Formula; Symmetry; Case; Theory; Remark; Result
In4PdPt2; -; (10-11)-oriented film, ~7 Å thick, indexed on the ordered crystal's axes; WC; doubtful; density of states within about 0.2 eV of the Fermi level 0.436 states/eV per atom
AlNb8; Fmmm; -; HSE12s; -; density of states within about 0.4 eV of the Fermi level 0.878 states/eV per atom
LaY3O6; Cm; -; PBEsol; -; "transverse speed of sound in a polycrystal 2.718 km/s; elastic Debye temperature 378.3 K"
Y3O4Br; Cmcm; I substitutional on Br (I_Br), 1/4 substitution; r²SCAN+rVV10; -; "computed widest gap near the Fermi level 4.992 eV; computed gap between filled and empty levels 4.992 eV"